## in-layer Se_int in 2H-WSe2 (free-standing monolayer, εxx = εyy = +2%)
HSE results
remark: the same atoms are lower as another defect; may be a broken-symmetry spin state; such sites, shapes and spins missed their lab check
total magnetic moment (spin only) in charge state 0: 0.0 μB
total magnetic moment (spin only) in charge state -1: 1 μB

## Hf on Ti's site in free-standing monolayer TiS3
HSE results
remark: such sites, shapes and spins missed their lab check
total magnetic moment (spin only) in charge state 0: 0.0 μB
separation between the Hf atom and its closest neighbour, S, for q = 0: 2.54 Å
atomic charge of Hf by Bader partitioning, total charge 0: 2.20 e